First-principles data

MgCd2Zn3O6 (P3m1) by LDA => ΔHf -1.70 eV atom⁻¹
TaV3N4 (R-3m) by PBE => DOS within ~0.2 eV of EF 0.775 states/eV per atom
Cd2SSe (P3m1) by PBE+D3 => lowest optical phonon frequency at Γ (imaginary shown as negative) 35.14 cm^-1
GaBNP (P3m1), at 5 GPa by PET-OMAD-S+D3(BJ) (machine-learned potential) => bulk modulus K 190 GPa